Computed values

* (100)-oriented AlCu2BS4 surface (I-4), film 5.1 angstroms in thickness: DFT-LDA (remark: doubtful: it includes the strain energy of another functional's geometry) surface energy per unit area 0.96 J/m2
* (001)-oriented CrHf2N3 surface (I4/mmm), film 13.1 angstroms in thickness: r²SCAN surface energy per unit area 1.12 J/m2
* TaSn2 (P6222), (0001) surface, 4.9 Å film: HSE (remark: doubtful: it includes the strain energy of another functional's geometry) surface energy per unit area 1.25 J/m2
* PdAuIn4 (P4/mmm), (101) surface, 14.9 Å film: r²SCAN surface energy per unit area 0.76 J/m2
* (010)-oriented BiCuBaTe3 surface (P21/m), film 13.2 angstroms in thickness: PET-OMat-S+D3(BJ) (machine-learned potential) surface energy per unit area 0.53 J/m2
* (110)-oriented CuAsO4 surface (I41md), film 6.7 angstroms in thickness: optB88-vdW surface energy per unit area 0.67 J/m2
* (11-20)-oriented RhAgRb2Cl6 surface (P-3m1), film 10.4 angstroms in thickness: r2SCAN+D3(BJ)-ATM surface energy per unit area 0.25 J/m2
* CuTa2O6 (copper(II) tantalate) (P-1), (100)-oriented surface, film 7.3 angstroms in thickness: LDA+U (remark: not the ground state; doubtful: it includes the strain energy of another functional's geometry) surface energy per unit area 1.01 J/m2
* (001)-oriented Ag2Pd surface (Pnma), film 13.6 angstroms in thickness: EAM (force field) surface energy per unit area 1.15 J/m2
* (100)-oriented Pt4Rh3Ru2 surface (C2/m), film 21.8 angstroms in thickness: HSE (remark: doubtful: it includes the strain energy of another functional's geometry) surface energy per unit area 2.99 J/m2
* (010)-oriented SnNaF2Br surface (P21/m), film 8.1 angstroms in thickness: DFT-LDA (remark: doubtful: it includes the strain energy of another functional's geometry) surface energy per unit area 0.29 J/m2
* (11-20)-oriented Ti2HfC2 surface (R-3m), film 6.3 angstroms in thickness: SevenNet-l3i5 (machine-learned potential) surface energy per unit area 2.57 J/m2
* (100)-oriented ordered Mg0.4Cd0.6S surface (Imm2), film 8.1 angstroms in thickness: r2SCAN+D4 surface energy per unit area 0.63 J/m2
* SrV2O6 (strontium metavanadate) (C2/c), (001)-oriented surface, film 8.4 angstroms in thickness: r²SCAN surface energy per unit area 0.47 J/m2
* (100)-oriented Pt2BaAs2 surface (I4/mmm), film 4.5 angstroms in thickness: GGA-PBEsol surface energy per unit area 0.92 J/m2
* (100)-oriented Mo4W2TaTi2 surface (C2/m), film 12.7 angstroms in thickness: GGA-PBEsol surface energy per unit area 3.33 J/m2
* (10-11)-oriented Co6Nb2Ta5 surface (R-3m), film 4.2 angstroms in thickness: r²SCAN surface energy per unit area 2.95 J/m2
* (0001)-oriented Pd3Pt3Mo surface (P63/m), film 4.5 angstroms in thickness: EAM (force field) surface energy per unit area 1.85 J/m2
* (010)-oriented SnNiSb surface (Pmn21), film 10.9 angstroms in thickness: MACE-MPA-0 (machine-learned potential) surface energy per unit area 1.02 J/m2
* (100)-oriented Ta5Ti surface (P21/m), film 10.7 angstroms in thickness: EAM (force field) surface energy per unit area 2.42 J/m2
* (100)-oriented AuAgRb2H6 surface (I4/mmm), film 8.7 angstroms in thickness: LAK (remark: doubtful: it includes the strain energy of another functional's geometry) surface energy per unit area 0.21 J/m2
* (110)-oriented NiMoNb2 surface (P4/mmm), film 6.8 angstroms in thickness: MACE-MPA-0 (machine-learned potential) surface energy per unit area 2.12 J/m2
* (110)-oriented BiLi surface (P4/mmm), film 11.8 angstroms in thickness: optB86b-vdW (remark: doubtful: it includes the strain energy of another functional's geometry) surface energy per unit area 0.48 J/m2
* (100)-oriented CuBaSi surface (P4/nmm), film 10.4 angstroms in thickness: HSE12+SOC (remark: doubtful: it includes the strain energy of another functional's geometry) surface energy per unit area 0.68 J/m2
* (11-20)-oriented ZrLiCsF6 surface (P312), film 8.2 angstroms in thickness: DFT-LDA (remark: doubtful: it includes the strain energy of another functional's geometry) surface energy per unit area 0.74 J/m2
* RhB (P63/mmc), (10-10) surface, 5.8 Å film: PET-OMAD-S (machine-learned potential) surface energy per unit area 2.65 J/m2
* (11-20)-oriented ZnCuOS surface (P3m1), film 5.0 angstroms in thickness: vdW-DF2 (remark: doubtful: it includes the strain energy of another functional's geometry) surface energy per unit area 0.56 J/m2
* SrZnO2 (strontium zinc oxide) (Pnma), (100)-oriented surface, film 8.7 angstroms in thickness: HSE (remark: doubtful: the cells may differ in a second way, such as a distortion that only some of them made, so their differences needn't come from the stated change) surface energy per unit area 1.03 J/m2
* (10-10)-oriented Sn2CuCo surface (P-3m1), film 13.8 angstroms in thickness: GGA-PBEsol surface energy per unit area 1.25 J/m2
* MgCdHgTe3 (Cm), (010) surface, 6.9 Å film: HSE surface energy per unit area 0.25 J/m2
* Pb2SnS2Te (P-3m1), (11-20) surface, 8.5 Å film: r²SCAN surface energy per unit area 0.17 J/m2
* (100)-oriented NiFe2Mn surface (I4/mmm), film 3.5 angstroms in thickness: MEAM (force field) surface energy per unit area 2.02 J/m2